When cesium silver bismuth chloride (P4/mmm) (P4/mmm ordering, 67% unlike pairs) is calculated with optB88-vdW (remark: doubtful: it includes the strain energy of another functional's geometry), the energy relative to the Fm-3m order is 36.30 meV/atom.
We ran HSE on MnPdPtO6 (P-31c) (AFM, alternating (0001) planes) and found that its computed smallest direct gap is 2.913 eV and its largest spin moment on one atom is 3.071 μB.